In8Al2P8BiSb in Pm, +1% biaxial strain in the (010) plane
functional: HSE12s
calculated smallest direct gap: 0.404 eV

C5H3ClN2O2 in P1, no. 1
functional: HSE06+D3(BJ)
calculated smallest direct gap: 3.906 eV

SrB2PbS6 in R-3, no. 148
functional: PBEsol
calculated smallest direct gap: 0.501 eV

Cs2ScAgF6 in Fm-3m
functional: r2SCAN
calculated smallest direct gap: 4.390 eV